DFT results

Task: estimate the DFT-r2SCAN result for Ca3(BO3)As in P63/mmc (at 600 K).
Answer: median mean free path Λ of thermal energy carriers 7.6 nm, median group velocity v_g of the heat carriers 3.1 km s⁻¹ and median lifetime of heat-carrying phonons 2.4 ps

Q: What does DFT-r2SCAN give for CoCrS3 in No. 11 (absolute temperature 600 K)?
A: The median mean free path Λ of thermal energy carriers is 22 nm, the median group velocity v_g of the heat carriers is 3.1 km s⁻¹ and the median lifetime of heat-carrying phonons is 6.3 ps.